Computed values

* Cs3Rb4Au5O2 [Immm]: r²SCAN average Bader volume per Cs atom 36.3 Å3, average Bader volume per Rb atom 28.3 Å3, average Bader volume per Au atom 43.1 Å3, average Bader volume per O atom 15.9 Å3
* triclinic C7H16N2O4S [P-1]: r2SCAN+rVV10 average Bader volume per C atom 7.5 Å3, average Bader volume per H atom 5.6 Å3, average Bader volume per O atom 17.6 Å3, average Bader volume per N atom 9.6 Å3, average Bader volume per S atom 5.3 Å3
* triclinic C15H13NO7S [P-1]: r2SCAN+rVV10 average Bader volume per C atom 9.7 Å3, average Bader volume per H atom 6.3 Å3, average Bader volume per O atom 16.1 Å3, average Bader volume per N atom 7.1 Å3, average Bader volume per S atom 5.8 Å3
* orthorhombic MnPdRhS4 [Imma]: r²SCAN average Bader volume per Mn atom 9.4 Å3, average Bader volume per Pd atom 19.7 Å3, average Bader volume per Rh atom 13.9 Å3, average Bader volume per S atom 19.7 Å3
* AgC6F5 [Cmcm]: r2SCAN+rVV10 average Bader volume per Ag atom 22.7 Å3, average Bader volume per C atom 8.4 Å3, average Bader volume per F atom 14.5 Å3
* hexagonal Sc2Pt12Ge7 [P-6]: r²SCAN average Bader volume per Sc atom 11.4 Å3, average Bader volume per Pt atom 19.4 Å3, average Bader volume per Ge atom 12.6 Å3
* monoclinic Rb2AgSbCl6 [P2_1/c]: r2SCAN+rVV10 average Bader volume per Rb atom 28.5 Å3, average Bader volume per Ag atom 18.6 Å3, average Bader volume per Sb atom 18.4 Å3, average Bader volume per Cl atom 32.0 Å3
* C10H14N3O8P [P-1]: r2SCAN+rVV10 average Bader volume per C atom 9.9 Å3, average Bader volume per H atom 5.5 Å3, average Bader volume per P atom 6.5 Å3, average Bader volume per O atom 16.0 Å3, average Bader volume per N atom 7.1 Å3